Simulation summary

Q: What does r2SCAN give for Ta5AgIn4 in P4/mmm (at 4 GPa) (remark: doubtful)?
A: The reflectance at 589 nm is 54.11 %, the refractive index at 589 nm is 2.432 and the extinction coefficient at 589 nm is 3.070.

Task: estimate the PET-OMat-S (machine-learned potential) result for monoclinic SrSnCuSe₃ in P2₁/m, #11.
Answer: shear modulus (Hill average) 19.77 GPa, Young's modulus (Hill average) 49.01 GPa, Poisson's ratio (Hill average) 0.240, longitudinal speed of sound in a polycrystal 3.281 km/s, transverse speed of sound in a polycrystal 1.920 km/s and elastic Debye temperature 213.5 K

Q: What does rMS-RPBEl give for rhombohedral InMgSb in R3m, #160 (under biaxial strain of -3.6% in the (0001) plane, other dimensions fixed)?
A: The density of states within about 0.2 eV of the Fermi level is 0.315 states/eV per atom.

Q: What does PBEsol give for Zr5Co2SiGe3 in P3m1?
A: The density of states within about 0.4 eV of the Fermi level is 0.718 states/eV per atom, the spin polarisation near the Fermi level is -10.29 % and the largest spin moment on one atom is 0.828 μB.

Task: estimate the r2SCAN result for monoclinic InAl₃N₂As₂ in Cm, #8.
Answer: energy of formation -0.55 eV/atom

Task: estimate the PBEsol result for Sr2IrPt3Tl4 in P-4m2.
Answer: energy of formation -0.25 eV/atom

Q: What does r2SCAN+rVV10 give for a sheet of Ge2S3Te (-0.8% biaxial strain in its plane)?
A: The calculated band gap is 0.00 eV.

Task: estimate the PBEsol result for La3NbO7 in Pnma (+1.2% biaxial strain in the (100) plane) (remark: doubtful).
Answer: mean electron mass 1.50 m_e

Q: What does TPSS give for orthorhombic WAs in Pnma, #62 (lattice parameters set to WP values)?
A: The density of states within about 0.2 eV of the Fermi level is 0.364 states/eV per atom.

Q: What does HSE06 give for cubic CaRhAs in P2₁3, #198 (remark: doubtful: it includes the strain energy of another functional's geometry)?
A: The energy of formation is -1.01 eV/atom.

Q: What does SevenNet-l3i5 (machine-learned potential) give for orthorhombic Ga₄GeO₄ in Cmc2₁, #36?
A: The shear modulus (Hill average) is 17.38 GPa, the Young's modulus (Hill average) is 47.81 GPa, the Poisson's ratio (Hill average) is 0.376, the longitudinal speed of sound in a polycrystal is 4.516 km/s, the transverse speed of sound in a polycrystal is 2.016 km/s and the elastic Debye temperature is 258.7 K.

Q: What does PET-OMat-S (machine-learned potential) give for tetragonal Au₄Sn₃Sb in I4/mmm, #139?
A: The energy of formation is -0.11 eV/atom.

Task: estimate the r2SCAN+D3(BJ) result for monoclinic Al₃TeSe₂ in C2/m, #12.
Answer: volume 27.5 Å³/atom

Task: estimate the LDA result for hexagonal Ni₃CuInBi in P-6m2, #187.
Answer: volume 14.2 Å³/atom

Task: estimate the PBEsol+SOC result for cubic AmO₂ in Fm-3m, #225 (remark: doubtful).
Answer: density of states within about 0.2 eV of the Fermi level 1.061 states/eV per atom

In experiments on ZnS (Fm-3m), the bulk modulus is 85 GPa (high-pressure phase, extrapolated to zero pressure, diamond-anvil powder XRD).
Task: estimate the PBEsol result for NaCl-type ZnS.
Answer: bulk modulus 101 GPa

Q: What does TPSSh give for monoclinic C₆Br₆ in P2₁/c, #14?
A: The calculated smallest direct gap is 3.166 eV.

Task: estimate the r2SCAN result for tetragonal TaTi₄W₅ in P4/mmm, #123.
Answer: density of states within about 0.2 eV of the Fermi level 1.429 states/eV per atom, shear modulus (Hill average) 43.36 GPa, Young's modulus (Hill average) 121.7 GPa, elastic constant C11 260.9 GPa, elastic constant C12 174.9 GPa and elastic constant C13 186.5 GPa

Q: What does PET-OMat-S (machine-learned potential) give for Ir2CoPtSi2 in P3m1?
A: The elastic constant C44 is 74.51 GPa, the Poisson's ratio (Hill average) is 0.402, the longitudinal speed of sound in a polycrystal is 4.452 km/s, the transverse speed of sound in a polycrystal is 1.805 km/s and the elastic Debye temperature is 255.4 K.

Task: estimate the SevenNet-l3i5 (machine-learned potential) result for orthorhombic Ti₃SiB in Cmcm, #63.
Answer: volume 14.2 Å³/atom

Q: What does PBEsol give for tetragonal Rb₂CuCl₃ in I4/mmm, #139?
A: The hole mass (harmonic mean over directions) is 2.223 m_e, the shear modulus (Hill average) is 6.90 GPa, the Young's modulus (Hill average) is 17.84 GPa, the elastic constant C11 is 18.10 GPa and the elastic constant C12 is 10.67 GPa.

Q: What does HSE06 give for monoclinic Mn₂GeI₆ in C2/m, #12?
A: The largest spin moment on one atom is 4.541 μB.

Task: estimate the PET-OMAD-S (machine-learned potential) result for orthorhombic Ga₄BSbAs₄ in Imm2, #44.
Answer: energy of formation -0.11 eV/atom

Q: What does r2SCAN+rVV10 give for Nb2SnReSe8 in Cm (+0.75% uniaxial strain along [010])?
A: The longest distance from Se to its first shell of neighbours is 2.734 Å and the mean transverse strain is -0.234 %.